Computed values

orthorhombic Ti2N2FBr (space group #25), two-dimensional crystal, 2-layer-thick film by SevenNet-0+D3(BJ) (machine-learned potential) → cleavage energy 0.36 J/m2
trigonal TiS2 (space group #164), two-dimensional crystal, 2-layer-thick film by PBE+D3(BJ) → cleavage energy 0.56 J/m2